Simulation summary

Crystal	Space group	Case	Theory	Remark	Result
intermetallic Y<sub>3</sub>Ru<sub>2</sub>In	P4/mmm, No. 123	-	HSE06 hybrid DFT	-	atomic volume 21.8 Å³ per atom
Mg<sub>2</sub>Ta<sub>3</sub>O<sub>8</sub> (magnesium tantalum oxide)	C2/m, No. 12	-	DFT-LDA	-	density of electronic states g(E) within roughly 0.4 eV on either side of the Fermi level 0.257 states/eV per atom
BiPTe	Pnma, No. 62	-	r2SCAN meta-GGA	-	bulk modulus B<sub>0</sub> 22 GPa
Sc<sub>3</sub>GaAl<sub>2</sub>N<sub>6</sub> (scandium gallium aluminum nitride)	Cm, No. 8	under uniaxial strain of +0.8% in the [001] direction	SCAN	-	m<sub>h</sub>* (harmonic average over directions) 0.629 mₑ; strain energy 0.592 meV atom⁻¹; uniaxial stress σ (positive in tension) 2.131 GPa
Rh4NiAuZn6	I4/mmm	-	DFT (PBEsol)	-	formation energy from the elements -0.34 eV per atom
intermetallic Zr<sub>4</sub>V<sub>5</sub>	I4/mmm, No. 139	-	PET-OMat-S (machine-learned potential)	-	atomic volume 17.7 Å³ per atom
BrCa<sub>2</sub>CrO<sub>3</sub>	P4/nmm, No. 129	-	r2SCAN+D3(BJ)	not the ground state	atomic volume 15.1 Å³ per atom
CSe<sub>2</sub> (carbon diselenide)	P4<sub>2</sub>/mnm, No. 136	pressurized to 3 GPa	HSE06+D3	-	effective mass of electrons 0.62 mₑ